ABBF (NH4Be2(BO3)F2) (R3) by r2SCAN+rVV10 -> quadrupole coupling size (B) 2.57 MHz, highest NQR line (B) 1.28 MHz, field gradient Vzz (O) 5.99 ×10²¹ V/m², field gradient's asymmetry (O) 0.59, quadrupole coupling size (O) 3.71 MHz, highest NQR line (O) 1.05 MHz
Hf6MoZn5 intermetallic (Cmmm) by r2SCAN meta-GGA -> states at the Fermi level 0.63 per eV per atom